Simulation summary

crystal  space group  functional  enthalpy of formation [eV atom⁻¹]
Mg10Zn3In3  P-62m, no. 189  r2SCAN meta-GGA  -0.1
Hg2NiTeO6  R-3, no. 148  r2SCAN+U  -0.9
Fe2Ga  Pnma  r2SCAN meta-GGA  -0.1
MnFe6Si  Cmmm, no. 65  r2SCAN meta-GGA  -0.1
Ta2VTe6  C2/m, no. 12  r2SCAN+rVV10  -0.4
ThRuHg  Cmcm, no. 63  r2SCAN meta-GGA  -0.5
Ti4ZnGa11  P4mm  r2SCAN meta-GGA  -0.4
Ag(NH3)CN  Pbcm, no. 57  r2SCAN+rVV10  0.0